DFT results

crystal & space group & case & theory & remark & result \\
\hline
TaPt & P4/mmm & (110) slab, t$_{film}$ = 17.8 Å & optB86b-vdW & - & density of states within about 0.2 eV of the Fermi energy 0.717 states/eV per atom \\
YCu4P2 & P42/mnm & (001) surface, 7.5 Å film & OFR2 & - & density of states within about 0.2 eV of the Fermi energy 0.282 states/eV per atom \\
RhAl$_3$ & P6$_3$/mmc & (0001) slab, t$_{film}$ = 11.6 Å & PBEsol & - & density of states within about 0.2 eV of the Fermi energy 0.559 states/eV per atom \\
Zr3VSe8 & R-3m & sheet, 2 layers & HSE06+D3(BJ) & doubtful: the run may have ended in a false, metastable or unconverged electronic or spin state & density of states within about 0.2 eV of the Fermi energy 0.169 states/eV per atom; spin polarization around the Fermi energy 38.25 %; highest spin magnetic moment among all atomic sites 1.815 Bohr magnetons \\
Sc$_4$C$_2$F & R$\bar{3}$m & (11$\bar{2}$0) slab, t$_{film}$ = 8.2 Å & BEEF-vdW & - & density of states within about 0.2 eV of the Fermi energy 0.692 states/eV per atom \\
TaNb$_2$VN$_4$ & P3m1 & - & r2SCAN & - & density of states within about 0.2 eV of the Fermi energy 0.093 states/eV per atom; isotropic shear modulus μ (Hill approximation) 236.7 GPa; Hill Young's modulus E$_H$ 575.6 GPa; C$_{11}$ 620.7 GPa; C$_{12}$ 203.9 GPa; C$_{13}$ 140.3 GPa \\
MoReS$_2$Te$_2$ & Imm2 & (110) slab, t$_{film}$ = 15.0 Å & LDA & - & density of states within about 0.2 eV of the Fermi energy 0.343 states/eV per atom \\
Hf2WGa2 & P4/mbm & - & LDA & - & density of states within about 0.2 eV of the Fermi energy 0.522 states/eV per atom \\
RbMnP & P4/nmm & (101) slab, t$_{film}$ = 14.5 Å & PBEsol & - & density of states within about 0.2 eV of the Fermi energy 0.677 states/eV per atom; highest spin magnetic moment among all atomic sites 2.560 Bohr magnetons \\
MgMo$_4$Ir$_5$ & P4/mmm & (110) slab, t$_{film}$ = 7.8 Å & HISS & doubtful & density of states within about 0.2 eV of the Fermi energy 0.610 states/eV per atom \\
Hf$_2$Se$_3$ & C2/c & - & LDA & - & density of states within about 0.2 eV of the Fermi energy 0.450 states/eV per atom \\
Mg$_6$Pd$_5$Sn & Immm & (010) slab, t$_{film}$ = 10.0 Å & HSE06 & - & density of states within about 0.2 eV of the Fermi energy 0.296 states/eV per atom \\
TaIrRh & P6$_3$/mmc & (10$\bar{1}$0) slab, t$_{film}$ = 11.4 Å & HSE06 & - & density of states within about 0.2 eV of the Fermi energy 0.468 states/eV per atom \\
HfMoGe & Pnma & (100) slab, t$_{film}$ = 7.0 Å & PBEsol & - & density of states within about 0.2 eV of the Fermi energy 0.770 states/eV per atom \\
MnFe$_2$Ga & Immm & (010) slab, t$_{film}$ = 4.0 Å & PBEsol & - & density of states within about 0.2 eV of the Fermi energy 0.964 states/eV per atom; spin polarization around the Fermi energy -7.31 %; highest spin magnetic moment among all atomic sites 3.387 Bohr magnetons \\
Zr4CoNi & I422 & - & PBEsol & - & density of states within about 0.2 eV of the Fermi energy 1.166 states/eV per atom \\
Mg$_2$Ga$_2$Al$_3$ & C2/m & - & PBEsol & - & density of states within about 0.2 eV of the Fermi energy 0.296 states/eV per atom \\
Zr$_6$In$_2$N & Fm$\bar{3}$m & - & LDA & - & density of states within about 0.2 eV of the Fermi energy 1.217 states/eV per atom \\
La3MnGa3Ge2 & P-62m & (10-10) surface, 18.7 Å film & HSE06 & not the ground state & density of states within about 0.2 eV of the Fermi energy 0.370 states/eV per atom; spin polarization around the Fermi energy -6.40 %; highest spin magnetic moment among all atomic sites 4.112 Bohr magnetons \\
Rh$_4$Ni & Immm & (001) slab, t$_{film}$ = 13.2 Å & WC & - & density of states within about 0.2 eV of the Fermi energy 1.741 states/eV per atom \\
ScPd5Zn4 & P4/mmm & - & HSE06 & - & density of states within about 0.2 eV of the Fermi energy 0.269 states/eV per atom \\
Ti$_6$C$_5$O & C2/m & (010) slab, t$_{film}$ = 13.6 Å & LDA & - & density of states within about 0.2 eV of the Fermi energy 0.392 states/eV per atom \\
Sr$_3$Al$_2$Ge$_2$ & Immm & - & PBEsol & - & density of states within about 0.2 eV of the Fermi energy 0.295 states/eV per atom \\
PrRuGe & P4/nmm & (100) slab, t$_{film}$ = 4.2 Å & PBEsol & - & density of states within about 0.2 eV of the Fermi energy 2.751 states/eV per atom; spin polarization around the Fermi energy 71.25 %; highest spin magnetic moment among all atomic sites 1.854 Bohr magnetons \\